| compound | symmetry | theory | remark | ΔH_f [eV per atom] |
|---|---|---|---|---|
| BaZnSbH | P3m1 | AM05 | - | -0.7 |
| Hf2PtNiGe2 | R3m | DFT (PBEsol) | - | -0.9 |
| InAuNiSn | P3m1 | hybrid DFT (HSE06) | - | -0.2 |
| HfCu4ZnAl2 | P4/mmm | r2SCAN+SOC | - | -0.2 |
| BaMgSbH | P3m1 | DFT (r2SCAN) | - | -0.9 |
| In2HfN2 | R-3m | RPA@r2SCAN | - | -0.6 |
| Ba2Au3Ge | Pmm2 | PET-MAD-S 1.6 (machine-learned potential) | - | -0.8 |
| ZrMo3Ga2C2 | P3m1 | DFT-LDA | doubtful: it includes the strain energy of another functional's geometry | -0.4 |
| Ba3Be3As2PH3 | R3 | DFT (PBEsol) | - | -0.7 |
| Ba2Y2Zn3Ag5 | P1 | DFT (r2SCAN) | - | -0.2 |
| ZrWIr6 | P4/mmm | DFT (r2SCAN) | - | -0.6 |
| Ba4Pd4Te3Se | Imm2 | DFT (PBEsol) | - | -1.2 |
| In5P4As | I-4m2 | DFT (r2SCAN) | - | -0.4 |
| Hf6NiSb2 | P-62m | DFT (r2SCAN) | - | -0.5 |
| SrTiPt2Al | I-4m2 | hybrid DFT (HSE06) | - | -0.9 |
| TiZn | Cmmm | DFT (PBEsol) | - | -0.2 |